DFT (r2SCAN) run on trigonal Ta3W2CN4 [#156] finished: formation energy = -0.83 eV atom⁻¹
MACE-MPA-0 (machine-learned potential) run on tetragonal Cu2BiScSe4 [#121] finished: formation energy = -0.56 eV atom⁻¹
PET-MAD-S 1.6 (machine-learned potential) run on orthorhombic Nb2Si2CGe3 [#35] finished: formation energy = 0.27 eV atom⁻¹
LAK run on cubic KGa6 [#221] (remark: doubtful: it includes the strain energy of another functional's geometry) finished: formation energy = -0.06 eV atom⁻¹
DFT (r2SCAN) run on tetragonal MgCdRh8Zn4Ge2 [#139] finished: formation energy = -0.51 eV atom⁻¹
DFT (LDA) run on cubic Pb6SnO8 [#225] finished: formation energy = -1.36 eV atom⁻¹
DFT (r2SCAN) run on hexagonal Lu3O [#193] finished: formation energy = -1.51 eV atom⁻¹
vdW-DF-C09 run on Ir5CoAl4 [P4/mmm] (remark: doubtful: it includes the strain energy of another functional's geometry) finished: formation energy = -0.70 eV atom⁻¹
MACE-MPA-0 (machine-learned potential) run on Zn2SnSe4 [I-4] finished: formation energy = -0.54 eV atom⁻¹
r2SCAN+D3(BJ) run on 1T-TiS2 [P-3m1] finished: formation energy = -1.58 eV atom⁻¹; vs measured: formation enthalpy = -407.1 kJ/mol, or -1.4064 eV/atom (A (low-temperature solid), 298 K)
DFT (r2SCAN) run on monoclinic MoCu3RuNi3 [#8] finished: formation energy = 0.16 eV atom⁻¹
optB86b-vdW run on TaPd6Sb [P4/mmm] (remark: doubtful: it includes the strain energy of another functional's geometry) finished: formation energy = -0.41 eV atom⁻¹
MACE-MPA-0 (machine-learned potential) run on trigonal Pd2Zn3 [#164] finished: formation energy = -0.38 eV atom⁻¹
MS1 run on tetragonal Nb4Pt5Pd [#123] (remark: doubtful: it includes the strain energy of another functional's geometry) finished: formation energy = -0.65 eV atom⁻¹
BLYP run on tetragonal CaFeIrGe2 [#119] (remark: doubtful: it includes the strain energy of another functional's geometry) finished: formation energy = -0.37 eV atom⁻¹
DFT (r2SCAN) run on orthorhombic FePd3Pt5 [#44], ferromagnetic order finished: formation energy = -0.17 eV atom⁻¹
r2SCAN+rVV10 run on tetragonal Co3Ni2Si5 [#123] finished: formation energy = -0.32 eV atom⁻¹
MACE-MPA-0 (machine-learned potential) run on rhombohedral ordered Ta0.2Nb0.8N [#166] finished: formation energy = -0.93 eV atom⁻¹
r2SCAN+D3(BJ)-ATM run on orthorhombic Ge2H6O2Se [#63] finished: formation energy = 0.00 eV atom⁻¹
DFT (r2SCAN) run on orthorhombic Ta3Ti2W3 [#71] finished: formation energy = -0.04 eV atom⁻¹
DFT (PBEsol) run on tetragonal LaMnSb2 [#129] finished: formation energy = -0.62 eV atom⁻¹
DFT (LDA) run on orthorhombic Ti5Ga3 [#65] finished: formation energy = -0.45 eV atom⁻¹
DFT (r2SCAN) run on tetragonal MgPd4Cu4 [#139] finished: formation energy = -0.23 eV atom⁻¹
r2SCAN+SOC run on orthorhombic K2CdSiTe4 [#42] (remark: doubtful: it includes the strain energy of another functional's geometry) finished: formation energy = -0.72 eV atom⁻¹
vdW-DF2 run on SrCa2TeN4 [Pmn21] finished: formation energy = -0.74 eV atom⁻¹
DFT (LDA) run on rhombohedral ordered Zr0.5Hf0.5O2 [#166] finished: formation energy = -4.04 eV atom⁻¹
hybrid DFT (HSE06) run on rhombohedral SrPdBr6 [#148] finished: formation energy = -1.02 eV atom⁻¹
DFT (LDA) run on tetragonal CoNi12Au3 [#123] (remark: doubtful: it includes the strain energy of another functional's geometry) finished: formation energy = 0.08 eV atom⁻¹
rVV10 run on monoclinic TiVPt2Se8 [#10] finished: formation energy = -0.53 eV atom⁻¹
DFT (r2SCAN) run on trigonal CdZn5Se4Te2 [#157] finished: formation energy = -0.73 eV atom⁻¹
mBEEF run on Ta4SnC2Se [P-6m2] finished: formation energy = -0.42 eV atom⁻¹
DFT (r2SCAN) run on Ir2Ga2Ge [P-3m1] finished: formation energy = -0.35 eV atom⁻¹